Computed values

The (100) surface of Ba6CaMg (I4/mmm) (film thickness 12.7 Å) was studied in HSE06, where its electronic density of states near the Fermi level (within about 0.2 eV) equals 1.128 states/eV per atom.
Within PBEsol, the (100) surface of RbCrCl3 (C2/c) (film thickness 12.0 Å) (remark: not the ground state) is found to have a VBM depth below vacuum of 3.44 eV.
Neutral antisite aluminum on the iridium sublattice in IrCuAl6 (P4/mmm) (calculated in a cell of 32 atoms) was studied in PBEsol, where its electronic density of states near the Fermi level (within about 0.4 eV) equals 0.370 states/eV per atom.
K substituting for Rb in RbSn2Br5 (Fmmm) (1 in 4) was studied in r2SCAN, where its substitution energy equals 0.15 eV.